When Cl substituting for O (2-fold site) in Ba3CaGe2O8 (P-3m1) (1 in 16) is calculated with PBEsol, the net spin moment of the cell is 1 μB and the largest spin moment on one atom is 0.282 μB.

When the (001) surface of Li2GeF6 (P42/mnm) (8.8 Å film) is calculated with GW (G0W0 from r2SCAN) (remark: doubtful), the theoretical smallest direct gap is 11.54 eV.

We ran PBEsol on a film with its surfaces parallel to the (001) planes of Sr3Rh4Zn2 (~8 Å thick, indexed on the ordered crystal's axes) and found that its density of states within about 0.2 eV of the Fermi level is 1.006 states/eV per atom.

When a sheet of CoTeBr (C2/m) (2 layers) is calculated with N12-SX, the theoretical smallest direct gap is 1.928 eV.

When a wurtzite gallium phosphide(11-20) slab (P63mc) (5.7 Å thin film) is calculated with r2SCAN, the mean distance to the nearest neighbour is 2.324 Å, the distance between the film's outermost nuclei is 4.192 Å and the shortest distance between two atoms is 2.295 Å.

When a HfGeSi2O8(010) slab (Cmm2) (9.5 Å thin film) is calculated with HSE06, the ionization potential is 7.97 eV.

We ran rVV10 on a Ti substitutional on Sb (Ti_Sb) in tetradymite-type Sb2SeTe2 (R-3m) (1 of 14 replaced) (remark: doubtful: the moment doesn't fit the electron count, so bands are partly filled on this k-mesh) and found that its net spin moment of the cell is 0.750 μB and its largest spin moment on one atom is 0.608 μB.

When a Hg substitutional on Zn (Hg_Zn) in Mg3Pt3Zn2 (P63/mcm) (1 of 8 replaced) is calculated with r2SCAN, the density of states within about 0.4 eV of the Fermi level is 0.323 states/eV per atom.

We ran r2SCAN+SOC on a TaMn(110) slab (Pm-3m) (6.4 Å thin film) and found that its theoretical band gap is 0.00 eV.

We ran r2SCAN on an Au substitutional on Mg (Au_Mg) in magnesium cyanamide (P63/mmc) (1 of 18 replaced) and found that its theoretical widest gap near the Fermi level is 2.055 eV and its theoretical gap between filled and empty levels is 0.597 eV.

We ran r2SCAN on a HfVAu4(101) slab (P4/mmm) (12.8 Å thin film) and found that its density of states within about 0.2 eV of the Fermi level is 0.570 states/eV per atom, its spin polarisation near the Fermi level is 19.34 % and its largest spin moment on one atom is 2.487 μB.

When Pd4Pt2Ge3 (Amm2) is calculated with r2SCAN, the elastic Debye temperature is 263.6 K.

We ran vdW-DF2 on Sr3Ag2Zn2P4 (P-3m1) and found that its density of states within about 0.4 eV of the Fermi level is 0.089 states/eV per atom.

We ran PBEsol on FeGa4In (I4/mcm) and found that its net magnetic moment is 0.18 μB per atom.

We ran HSE06 on a neutral O vacancy in MgMnTeO6 (P312) (27-atom cell, from the pure elements) (remark: not the ground state; doubtful: it includes the strain energy of another functional's geometry) and found that its formation energy is 2.88 eV.

When Ta8SeS3 (I4mm) is calculated with r2SCAN+D3(BJ), the volume is 17.3 Å³ per atom.

We ran HSE06 on MnCo3 (I4/mmm) (remark: doubtful: it includes the strain energy of another functional's geometry) and found that its formation energy is 0.07 eV per atom.

When a nanosheet of WMoSSe3 (P2/m) (1L nanosheet) is calculated with optB88-vdW, the hole mass (harmonic mean over directions) is 0.542 m_e.

We ran PBEsol on a Nb substitutional on Ti (Nb_Ti) in TiTa5Al2C4 (P3m1) (1 of 4 replaced) and found that its density of states within about 0.4 eV of the Fermi level is 0.274 states/eV per atom.

When a neutral P antisite on the Ni site (P_Ni) (next to 2 Ge and 2 P) in La2Ni4GeP3 (P4mm) (supercell of 30 atoms) is calculated with r2SCAN, the mean outward shift of the defect site's first shell of neighbours is 0.194 Å and the largest shift of a host atom is 0.482 Å.

We ran HSE06 on NiAl7 (Fm-3m) (remark: doubtful) and found that its density of states within about 0.4 eV of the Fermi level is 0.384 states/eV per atom.

We ran mBEEF on Ti6AlGaC (F-43m) and found that its net magnetic moment is 0.26 μB per atom.

We ran LDA on a neutral As monovacancy (V_As) (site 2 of 2) in Ga2Al2As3Sb (Cmm2) (32-atom simulation cell, with respect to the elemental phases) (remark: doubtful: it includes the strain energy of another functional's geometry) and found that its formation energy is 3.47 eV.

When Ti3Fe3AsP2 (P-62m) is calculated with HSE06, the density of states within about 0.4 eV of the Fermi level is 0.338 states/eV per atom.